Calculated properties

## theta-CuGa2 (space group P4/mmm), +3% equibiaxial strain in (001)
r2SCAN results
lowest optical phonon at the zone centre (negative if imaginary): 80.03 cm⁻¹

## rhombohedral ordered Hg0.5Zn0.5Se (space group R3m)
PBE results
lowest optical phonon at the zone centre (negative if imaginary): 50.98 cm⁻¹

## trigonal PbSi3C2Ge2 (space group P3m1)
PET-OMat-S (machine-learned potential) results
lowest optical phonon at the zone centre (negative if imaginary): 56.32 cm⁻¹

## PtCuAl3 (space group P3m1)
EAM (force field) results
remark: doubtful: it relaxed to a cell whose proportions differ from the given one's by over 8%
lowest optical phonon at the zone centre (negative if imaginary): 61.62 cm⁻¹

## GeS, 2D form, -2% in-plane biaxial strain
PBE results
lowest optical phonon at the zone centre (negative if imaginary): 81.63 cm⁻¹

## GeCuTe2 (space group P4/mmm)
PET-OMat-S (machine-learned potential) results
lowest optical phonon at the zone centre (negative if imaginary): -31.60 cm⁻¹

## hexagonal Ti2P4Te (space group P-6m2)
PET-OMAD-S (machine-learned potential) results
lowest optical phonon at the zone centre (negative if imaginary): -144.7 cm⁻¹

## tetragonal AgNiSn (space group I4/mmm)
PBEsol results
lowest optical phonon at the zone centre (negative if imaginary): 78.87 cm⁻¹